Calculated properties

| crystal | symmetry | case | theory | remark | result |
|---|---|---|---|---|---|
| Ag$_{5}$In$_{4}$Sn | #8 | +2% biaxial strain in the (010) plane | r2SCAN | - | lattice parameter along the a axis 19.82 Å; unit-cell edge length b 3.037 Å; lattice parameter c 7.341 Å; calculated density 8.402 g/cc; average nearest-neighbor distance 2.932 Å; minimum distance from In to its nearest neighbors 2.913 Å |
| Na$_{2}$Se | #194 | - | PBE | - | calculated E$_{g}$ 1.0 eV |
| Ti$_{5}$Ge$_{3}$ | #193 | -1.5% uniaxial strain along [0001] | PBEsol | - | ⟨ε$_{⊥}$⟩ 0.212 % |
| InGaAlP$_{3}$ | #44 | +2% biaxial strain in the (001) plane | GW (G0W0@PBE) | - | calculated E$_{g}$ 2.0 eV |
| Li$_{2}$PbWO$_{6}$ | #83 | on the lattice of Li2GeWO6 | revPBE | doubtful | directionally averaged hole effective mass (harmonic mean) 1.270 m0 |
| W$_{2}$MoS$_{3}$Se$_{3}$ | - | two-dimensional crystal, +3.6% uniaxial strain in its plane, at right angles to a shortest lattice vector | GFN1-xTB (tight binding) | - | strain energy per atom 11.14 meV/atom; in-plane uniaxial stress (+ tensile, − compressive) 3.107 N/m |
| Ge$_{2}$Si | #44 | at 2 GPa | LDA | doubtful | CBM effective mass 0.25 m0 |
| Pt$_{2}$Al$_{3}$ | #164 | - | r2SCAN | - | V/N 16 Å3/atom |